formula	system	method	remark	result
O-vacancy defect near the interface between HfO₂ and GaN(0001)	3.0 Å into the amorphous HfO2 from interface 1, the Ga face, (0001), of GaN against HfO2, total charge +1, reaction: H in the O vacancy → the vacancy + H on a nearby anion	HSE06	one path at one site in one model; not checked against measurements	barrier for the forward reaction 2.96 eV
O(Hf)3 dangling-bond defect near the a-HfO₂/ML-WS₂ interface	1.8 Å into the amorphous HfO2 from interface 1, total charge 0, reaction: O-H → bare O + H on a nearby anion	r2SCAN+rVV10	one path at one site in one model; not checked against measurements	barrier for the forward reaction 0.69 eV; Ea,rev 1.12 eV; energy difference between final and initial states, E_f − Ei -0.44 eV
near-interface Hf-O bond (regular, non-defective) in the HfSiO₄/Si(001) stack	1.4 Å into the amorphous HfSiO4 from interface 1, the upper (001) face of Si against HfSiO4, total charge 0, reaction: Hf-O + H2 → Hf-H + H-O	r2SCAN+rVV10	one path at one site in one model; not checked against measurements	barrier for the forward reaction 2.55 eV; Ea,rev 0.24 eV; energy difference between final and initial states, E_f − Ei 2.31 eV
Ge3≡Ge• dangling bond near the HfO₂/Ge(001) interface	0.7 Å into the Ge from interface 2, the lower (001) face of Ge against HfO2, total charge 0, reaction: Ge-H → bare Ge + H in a nearby bond	HSE06	one path at one site in one model; not checked against measurements	barrier for the forward reaction 1.85 eV; Ea,rev 0.51 eV; energy difference between final and initial states, E_f − Ei 1.33 eV
Si DB with three O nearest neighbours near the Si(001)/SiO₂ interface (model #3)	3.6 Å into the amorphous SiO2 from interface 2, total charge 0, reaction: Si-H + NH3 → Si-NH2 + H2	HISS	one path at one site in one model; an end point may not be fully relaxed; the reactants have a lower arrangement; not checked against measurements	barrier for the forward reaction 1.57 eV
near-interface Ge dangling bond with two Si and one Ge back-bonds at SiO₂ on strain-relaxed Si₀.₅Ge₀.₅(001)	0.5 Å into the Si0.5Ge0.5 from interface 2, total charge 0, reaction: Ge-H + H2O → Ge-OH + H2	HSE06	one path at one site in one model; not checked against measurements	barrier for the forward reaction 2.24 eV
dangling bond of C3≡Si• type near the Al₂O₃/4H-SiC(0001) interface	0.9 Å into the 4H-SiC from interface 1, the Si face, (0001), of 4H-SiC against Al2O3, total charge 0, reaction: Si-H + H′2 → Si-H′ + HH′	HSE06	one path at one site in one model; this method missed its lab check	barrier for the forward reaction 1.87 eV; Ea,rev 1.87 eV; energy difference between final and initial states, E_f − Ei 0.00 eV
near-interface Ga dangling bond backed by three N, SiO₂ on the polar faces of GaN	0.7 Å into the GaN from interface 1, the Ga face, (0001), of GaN against SiO2, total charge 0, reaction: among the atoms of Ga-Cl + H2O, a step that breaks Ga-O, Ga-O and Ga-Cl and forms Ga-Cl, Ga-O and Ga-O	HISS	one path at one site in one model; a more direct path may be much lower; not checked against measurements	barrier for the forward reaction 1.37 eV; Ea,rev 1.79 eV